DFT results

Task: estimate the r²SCAN+rVV10+SOC result for CoPtNi2Si4 (cobalt platinum nickel silicide) in I4mm, #107 (biaxially strained by -1.2% in the (001) plane).
Answer: V/N 11.7 Å3/atom

Task: estimate the DFT (LDA) result for Pd4Cd3Al in I4/mmm.
Answer: mean density of states in a window of roughly ±0.2 eV centred on E_F 0.354 states/eV per atom

Task: estimate the DFT-PBEsol result for Cd3Mg2STe4 in Cm.
Answer: θ_D from elastic constants 176.7 K

Q: What does hybrid DFT (HSE06) give for the Mg-La-Sn compound Mg2La3Sn in Cmmm, #65 (uniaxial strain ∥ [010]: +1.2%)?
A: The mean density of states in a window of roughly ±0.2 eV centred on E_F is 0.706 states/eV per atom.

Task: estimate the hybrid DFT (HSE06) result for NbIr2Co in P4/mmm.
Answer: θ_D from elastic constants 487.3 K

Task: estimate the PBEsol+DMFT result for Nb2C (niobium carbide) in P-3m1, #164 (applied [1-100]–[11-20] shear of +2.4%).
Answer: long-time d-shell moment in the paramagnet (maximum over sites) 0.019 μB, maximum short-time (τ = 0) d-shell moment 1.682 μB and mass enhancement factor 1.080

Q: What does DFT (r2SCAN) give for the U-Sn compound USn in I4_1/amd, #141 (remark: doubtful: the cell isn't fully relaxed)?
A: The mean density of states in a window of roughly ±0.2 eV centred on E_F is 1.806 states/eV per atom, the ⟨v_F⟩ is 1.880 10⁵ m/s, the degree of spin polarisation around E_F is 64.58 % and the maximum local spin moment is 2.693 μB.

Q: What does optB88-vdW give for ZrSnPtS6 (zirconium tin platinum sulfide) in P-31c, #163?
A: The electron effective mass m* is 1.55 m_e.

Task: estimate the DFT (r2SCAN) result for Al1 Ga5 P4 Sb2 in P3m1, #156.
Answer: lattice parameter along the a axis 4.003 Å, lattice constant c 19.89 Å, crystallographic density D_x 4.472 g cm⁻³ and mean nearest-neighbour (NN) spacing 2.410 Å

Q: What does HSE06+D3 give for H2 S1 Se3 V2 in R3m, #160?
A: The E − E(Pm ordering) is -1.376 meV atom⁻¹.

Task: estimate the PET-OMat-S (machine-learned potential) result for the Pd-Au-Sn compound PdAuSn4 in P4/mmm, #123.
Answer: E_form -0.25 eV per atom

Q: What does hybrid DFT (HSE06) give for Fr2NiF6 (francium nickel fluoride) in Fm-3m, #225 (+1.5% (001) biaxial strain, out-of-plane dimension fixed)?
A: The calculated minimum vertical band gap is 4.592 eV.

Task: estimate the MS1 result for Cl6 Cs1 I1 in R-3, #148 (remark: doubtful).
Answer: electron effective mass m* 1.51 m_e

Task: estimate the PET-OMAD-S (machine-learned potential) result for As2 Si2 Ta1 V1 in P4mm, #99.
Answer: lowest Γ-point phonon frequency excluding acoustic modes (imaginary reported as negative) 125.9 cm^-1

Task: estimate the r²SCAN+D3(BJ) result for the Ti-Rh compound Ti8Rh in I4/mmm, #139.
Answer: E_form -0.15 eV per atom

Q: What does MACE-MPA-0 (machine-learned potential) give for Y2Zn17 in R-3m (+2.4% biaxial strain in the (0001) plane, other dimensions held)?
A: The strain energy E_s is 10.04 meV atom⁻¹ and the mean in-plane normal stress in the tension-positive convention is 3.925 GPa.

Task: estimate the MACE-MPA-0 (machine-learned potential) result for CaSO in Imm2 (remark: doubtful: it relaxed to a cell whose proportions differ from the given one's by over 8%; without LO-TO splitting).
Answer: ω_max(Γ) 688 cm^-1

Task: estimate the PET-OMat-S (machine-learned potential) result for Ba1 Cl5 I1 Li1 Sb1 in P1, #1.
Answer: lowest Γ-point phonon frequency excluding acoustic modes (imaginary reported as negative) 42.95 cm^-1

Task: estimate the PET-OMAD-S (machine-learned potential) result for V3InN (vanadium indium nitride) in Pm-3m, #221.
Answer: E_form -0.63 eV per atom

Q: What does rev-vdW-DF2 give for MnGe2F6 in P-1?
A: The V/N is 16.5 Å3/atom.

Q: What does DFT-PBEsol give for Ga2 Ge2 Te7 in C2/m, #12?
A: The calculated band gap E_g is 0.00 eV.

Q: What does B3LYP give for ordered Si0.5Sn0.5 in P3m1, #156?
A: The calculated band gap E_g is 1.44 eV.

Task: estimate the PBE+U result for Mn2VO5 in C2/c.
Answer: lattice parameter along the a axis 10.06 Å, b lattice parameter 5.226 Å, lattice constant c 7.286 Å and conventional unit cell angle β 113.6 °

Q: What does hybrid DFT (HSE06) give for Ca1 Fe1 O6 Sb2 in R3, #146?
A: The maximum local spin moment is 3.779 μB.

Task: estimate the DFT (r2SCAN) result for ordered Ba0.5Sr0.5Co2C2 in I422, #97.
Answer: crystallographic density D_x 5.074 g cm⁻³, mean nearest-neighbour (NN) spacing 2.069 Å, lattice parameter along the a axis 6.101 Å, lattice constant c 8.946 Å and mean bond length between the Ba site and its 16 nearest neighbours 3.235 Å

Task: estimate the AM05 result for ordered Hg0.6Zn0.4Se in Cm, #8.
Answer: E_form -0.41 eV per atom

Task: estimate the DFT-PBEsol result for Ge2 Hf1 O8 Si1 in Pmmm, #47.
Answer: electron effective mass m* 0.32 m_e

Task: estimate the PET-OMat-S (machine-learned potential) result for MoRuIrO6 (molybdenum ruthenium iridium oxide) in P3m1, #156.
Answer: arithmetic mean of the Voigt and Reuss shear moduli 118.7 GPa, isotropic Young's modulus in the Voigt–Reuss–Hill (VRH) scheme 310.3 GPa, elastic stiffness coefficient c11 407.4 GPa, elastic stiffness coefficient c12 189.5 GPa, elastic stiffness coefficient c13 193.7 GPa and elastic stiffness coefficient c33 445.5 GPa

Task: estimate the mBJ result for CrSi2 in Fddd (+3.38% shear strain between [010] and [100]).
Answer: strong-absorption edge at α = 10 × 10⁴ cm⁻¹ 0.914 eV, spectral reflectance at 589 nm 50.13 %, n at 589 nm 4.357, extinction coefficient κ (λ = 589 nm) 2.499, n at 193 nm 2.372 and extinction coefficient κ (λ = 193 nm) 3.920
Experiment gives CrSi2 (P6222) a refractive index of 5.697 (at 13776 nm, polycrystalline film).

Task: estimate the DFT (r2SCAN) result for YLuSi2 (yttrium lutetium silicide) in Amm2, #38.
Answer: E_form -0.88 eV per atom

Task: estimate the optB88-vdW+U result for BiCrBr6 (bismuth chromium bromide) in C2, #5.
Answer: net magnetization 0.38 μ_B/atom

Q: What does hybrid DFT (HSE06) give for the Nb-Ru compound Nb7Ru in Im-3m, #229 (uniaxial strain ∥ [001]: +3%)?
A: The calculated band gap E_g is 0.00 eV.